Calculated properties

Compound	System	Theory	Remark	Result
transfer of one hydrogen atom from N2H4* to the surface, leaving NH2NH*, on Rh(111) initially covered with 1.9 EtCp groups/nm²	supercell area of 1.57 nm²	optB88-vdW//rev-vdW-DF2	the same calculation in rev-vdW-DF2 missed its lab check on clean surfaces' barriers	activation barrier from the adsorbed reactant 0.88 eV; reverse activation barrier from the separately adsorbed products 1.06 eV
the reaction MoH2Cp2* → MoHCp2* + H* on Mo(110) precovered with 6.8 O per nm²	1.75 nm² cell	RPBE//rev-vdW-DF2	an adsorbate's ring lies on the surface, and has nearly left its metal	activation barrier from the adsorbed reactant 0.17 eV